Calculated properties

## HfZrSn2Se8, atomically thin sheet
rSCAN results
remark: doubtful: it includes the strain energy of another functional's geometry
enthalpy of mixing from the two-dimensional end members ZrSnSe4 and HfSnSe4 of the same structure type: 0.126 meV atom⁻¹

## HgMgZn2Te4 in Pm
HSE06 hybrid DFT results
conduction-band effective mass: 0.11 m_e

## W3B in Cmcm, neutral W-site vacancy (V_W) (11-fold site), 24-atom cell
r2SCAN meta-GGA results
avg. 1NN radial relaxation around the defect (+ outward, − inward): -0.054 Å
maximum change in position of a host atom: 0.111 Å

## CoCuIn2 in P6/mmm, Cd-on-In substitution (Cd_In) (next to 6 Cu), 1 in 18
r2SCAN+rVV10 results
ΔE_sub: 0.19 eV

## Al8Ge in I4/mmm
MS2 results
remark: doubtful
average DOS within approximately ±0.4 eV of the Fermi level: 0.435 states/eV per atom

## CrCo3 in P4/mmm, neutral Cr vacancy, 32-atom cell
PBEsol+DMFT results
largest persistent d-electron local moment in the paramagnet: 1.030 μB
maximum instantaneous local moment of a d shell: 2.402 μB

## SrNiO3 (strontium nickelate) in R-3m
DFT (PBEsol) results
average DOS within approximately ±0.4 eV of the Fermi level: 1.023 states/eV per atom
spin polarisation of the electronic states near the Fermi level: -47.67 %
max. atomic spin moment ms: 0.513 μB

## Zr4IrPt(101) slab in P4/mcc, 6.3 Å film
SG4 results
remark: doubtful: it includes the strain energy of another functional's geometry
surface energy per unit area: 2.03 J/m2